DFT results

According to r2SCAN, Mo at the vanadium position in VGa2O4 in Imma (1 in 4) has an average DOS within approximately ±0.4 eV of the Fermi level of 0.078 states/eV per atom, a net spin magnetic moment per cell of 0.094 μB, a highest spin magnetic moment among all atomic sites of 2.273 μB and a spin polarization near EF of 36.06 %.

At the MACE-MPA-0 (machine-learned potential) level, the MgCeCu2(10-10) surface in P63/mmc (3.9 Å film) shows a surface energy per unit area of 1.2 J/m².

According to PBEsol+DMFT, Co4Al3Ge in Pmmm has a largest screened d-shell local moment in the paramagnetic phase of 0.291 μB and a largest instantaneous d-shell magnetic moment of 1.345 μB.

According to r2SCAN, Mg5Sb in Cmmm has an average DOS within approximately ±0.4 eV of the Fermi level of 0.370 states/eV per atom.

At the HISS level, a sheet of Zr2TiSnTe8 in P2/m (1 layer) shows an average DOS within approximately ±0.2 eV of the Fermi level of 0.185 states/eV per atom.

In experiments on bulk Sr2Nb2O7 (layered perovskite, Cmc21), the band gap is 3.9 eV. At the HSE06 level, the (110) surface of Sr2Nb2O7 in C2/m (16.9 Å film) shows a calculated energy band gap of 5.6 eV.

At the HISS level, the NaCoF3(001) surface in Pnma (10.7 Å film) (remark: not the ground state) shows a calculated energy band gap of 6.0 eV.

At the SevenNet-l3i5+D3(BJ) (machine-learned potential) level, Zn2SnGeO6 in R3 shows a cell volume per atom of 11 Å³/atom.